DFT results

At the GGA-PBE level, the (110) face of HfCu (#221) (6.8 Å thick) (remark: doubtful: it includes the strain energy of another functional's geometry) shows a surface energy of 1.76 J/m².

According to GGA-PBEsol, the (010) face of TiGeSi (#43) (6.5 Å thick) has a surface energy of 1.97 J/m².

According to PW91, the (111) face of L12 Ni3Fe (#221) (8.1 Å thick) (remark: doubtful: it includes the strain energy of another functional's geometry) has a surface energy of 1.96 J/m².

According to PBE+D3(BJ), the (010) face of GeSiO4 (#65) (6.1 Å thick) (remark: doubtful: it includes the strain energy of another functional's geometry) has a surface energy of 1.08 J/m².

When Al2O3 (phase not stated) is measured, the mean surface energy is 0.905 J/m² (polycrystal). According to LDA, the (100) face of theta-aluminum oxide (11.6 Å thick) (remark: doubtful: it includes the strain energy of another functional's geometry) has a surface energy of 1.18 J/m².

According to WC, the (110) face of TiAl4 (#12) (9.0 Å thick) (remark: doubtful: it includes the strain energy of another functional's geometry) has a surface energy of 1.45 J/m².

According to GGA-PBEsol, the (110) face of CuInTe2 (copper indium telluride) (#122) (4.4 Å thick) has a surface energy of 0.33 J/m².

According to optB88-vdW, the (100) face of IrCoGeSi (#4) (13.8 Å thick) (remark: doubtful: it includes the strain energy of another functional's geometry) has a surface energy of 1.63 J/m².

At the GGA-PBEsol level, the (11-20) face of Sn2GeSeTe2 (#156) (6.4 Å thick) shows a surface energy of 0.42 J/m².

At the PW91 level, the (010) face of ZrNb2 (#69) (19.7 Å thick) (remark: doubtful: it includes the strain energy of another functional's geometry) shows a surface energy of 1.68 J/m².

At the CHGNet 0.3.0 (machine-learned potential) level, the (0001) face of Mo3InSe3 (#176) (4.5 Å thick) shows a surface energy of 0.52 J/m².

At the GGA-PBEsol level, the (11-20) face of In2Al3As5 (#160) (6.2 Å thick) shows a surface energy of 0.70 J/m².

According to GGA-PBEsol, the (110) face of pyrite-type ruthenium(IV) oxide (6.8 Å thick) has a surface energy of 1.90 J/m².

According to GGA-PBEsol, the (11-20) face of TaWN2 (#187) (4.4 Å thick) (remark: doubtful: it includes the strain energy of another functional's geometry) has a surface energy of 2.83 J/m².

At the GGA-PBEsol level, the (101) face of CoNiSi4 (#123) (12.3 Å thick) shows a surface energy of 1.56 J/m².

According to GGA-PBEsol, the (001) surface of CoNiGeSi (P21) (13.6 Å film) has a surface energy of 1.60 J/m².

At the PBE+D3 level, the (010) surface of Bi3SbSeTe5 (Cm) (8.6 Å film) (remark: doubtful: it includes the strain energy of another functional's geometry) shows a surface energy of 0.48 J/m².

At the GGA-PBEsol level, the (100) face of Cu3In2AlO6 (#12) (14.1 Å thick) shows a surface energy of 1.79 J/m².

According to LDA, the (100) face of In5P4As (#119) (6.4 Å thick) (remark: doubtful: it includes the strain energy of another functional's geometry) has a surface energy of 0.78 J/m².

At the r²SCAN level, the (111) face of AuCu3-type YIn3 (#221) (8.1 Å thick) (remark: doubtful: it includes the strain energy of another functional's geometry) shows a surface energy of 0.79 J/m².

According to GGA-PBEsol, the (11-20) face of ilmenite-type zinc metatitanate (#148) (5.1 Å thick) has a surface energy of 1.07 J/m².

At the AM05 level, the (11-20) face of InAl2Sb3 (#156) (6.7 Å thick) (remark: doubtful: it includes the strain energy of another functional's geometry) shows a surface energy of 0.53 J/m².

At the PET-OMat-S (machine-learned potential) level, the (11-20) face of Ni3Ge2 (#187) (7.7 Å thick) shows a surface energy of 1.23 J/m².

Measurements on the (110) surface of GaP (F-43m) find a surface energy of 0.94 J/m² ((110) face, fracture energy, fracture experiments). According to vdW-DF-C09, the (110) face of GaP (gallium(III) phosphide) (17.3 Å thick) (remark: doubtful: it includes the strain energy of another functional's geometry) has a surface energy of 1.04 J/m².

At the optB86b-vdW level, the (010) face of Mg2SnS3 (#71) (13.7 Å thick) (remark: doubtful: it includes the strain energy of another functional's geometry) shows a surface energy of 0.38 J/m².

According to PW91, the (001) surface of SnS2 (Fd-3m) (10.6 Å film) (remark: doubtful: it includes the strain energy of another functional's geometry) has a surface energy of 0.30 J/m².

According to GGA-PBE, the (11-20) face of TiAs (titanium arsenide) (#194) (3.7 Å thick) has a surface energy of 0.91 J/m².

At the optB88-vdW level, the (001) surface of Ca2Sn (Pnma) (9.6 Å film) (remark: doubtful: it includes the strain energy of another functional's geometry) shows a surface energy of 1.01 J/m².

According to WC, the (001) face of rock salt magnesium sulphide (#225) (15.5 Å thick) (remark: doubtful: it includes the strain energy of another functional's geometry) has a surface energy of 0.49 J/m².

According to MACE-MPA-0 (machine-learned potential), the (010) face of NiSi (nickel monosilicide) (#59) (8.1 Å thick) (remark: doubtful) has a surface energy of 1.67 J/m².

In the lab, Fe (δ, Im-3m) shows a mean surface energy of 2.22 J/m² (high temperature, printed temperature unit doubtful). At the GGA-PBEsol level, the (001) face of α-iron (4.2 Å thick) shows a surface energy of 2.95 J/m².

At the r²SCAN level, the (110) face of Li3In (#225) (9.4 Å thick) (remark: doubtful: it includes the strain energy of another functional's geometry) shows a surface energy of 0.68 J/m².